bixbyite indium oxide in No. 206, Al–Si complex (Al_In–Si_In), charge +1, C1 symmetry, atom: the defect's Si, with 4 O as neighbours by DFT (r2SCAN) (remark: the structure may be metastable in r2SCAN; the defect has a further local mode, which wasn't calculated) -> largest eigenvalue of the on-site force-constant matrix (all other atoms held fixed) 38.1 eV/Å², on-site force constant along the intermediate principal axis (all other atoms fixed) 31.2 eV/Å², on-site force constant along the softest direction (all other atoms fixed) 28.0 eV/Å²
diamond (carbon), Al–O complex (Al_C–O_C), charge -1, Cs symmetry, atom: the defect's O, with 2 C and 1 Al as neighbours by DFT (r2SCAN) -> largest eigenvalue of the on-site force-constant matrix (all other atoms held fixed) 55.2 eV/Å², on-site force constant along the intermediate principal axis (all other atoms fixed) 46.7 eV/Å², on-site force constant along the softest direction (all other atoms fixed) 14.5 eV/Å²
hexagonal gallium nitride, Li substituting for Ga (Li_Ga), charge -2, C3v symmetry, atom: the defect's Li, with 4 N as neighbours by DFT (r2SCAN) -> largest eigenvalue of the on-site force-constant matrix (all other atoms held fixed) 5.92 eV/Å², on-site force constant along the intermediate principal axis (all other atoms fixed) 5.91 eV/Å², on-site force constant along the softest direction (all other atoms fixed) 5.46 eV/Å²
zinc-blende boron nitride, C–O complex (C_N–O_N), charge +1, C1 but nearly Cs symmetry, atom: the defect's O, with 4 B as neighbours by DFT (r2SCAN) -> largest eigenvalue of the on-site force-constant matrix (all other atoms held fixed) 24.2 eV/Å², on-site force constant along the intermediate principal axis (all other atoms fixed) 22.8 eV/Å², on-site force constant along the softest direction (all other atoms fixed) 21.4 eV/Å²
4H-silicon carbide, vanadium substituting for Si next to interstitial C, 4H polytype, charge +2, Cs symmetry, atom: the defect's C, with 2 C and 1 V as neighbours by DFT (r2SCAN) (remark: further local modes may be missing) -> largest eigenvalue of the on-site force-constant matrix (all other atoms held fixed) 55.8 eV/Å², on-site force constant along the intermediate principal axis (all other atoms fixed) 24.7 eV/Å², on-site force constant along the softest direction (all other atoms fixed) 7.18 eV/Å²
ZnTe in F-43m, Cl on Te's site next to P on Te's site, charge 0, Cs symmetry, atom: the defect's P, with 4 Zn as neighbours by DFT (r2SCAN) -> largest eigenvalue of the on-site force-constant matrix (all other atoms held fixed) 12.8 eV/Å², on-site force constant along the intermediate principal axis (all other atoms fixed) 11.3 eV/Å², on-site force constant along the softest direction (all other atoms fixed) 9.38 eV/Å²
hexagonal lanthanum oxide in No. 164, Hf–N complex (Hf_La–N_O), charge +3, at a 4-fold site of O, C1 symmetry, atom: the defect's N, with 1 O, 1 Hf and 3 La as neighbours by DFT (r2SCAN) -> largest eigenvalue of the on-site force-constant matrix (all other atoms held fixed) 34.1 eV/Å², on-site force constant along the intermediate principal axis (all other atoms fixed) 7.69 eV/Å², on-site force constant along the softest direction (all other atoms fixed) 4.34 eV/Å²
cubic yttrium oxide, Al substituting for Y (Al_Y), charge 0, C2 symmetry, atom: the defect's Al, with 4 O as neighbours by DFT (r2SCAN) -> largest eigenvalue of the on-site force-constant matrix (all other atoms held fixed) 17.3 eV/Å², on-site force constant along the intermediate principal axis (all other atoms fixed) 16.4 eV/Å², on-site force constant along the softest direction (all other atoms fixed) 15.7 eV/Å²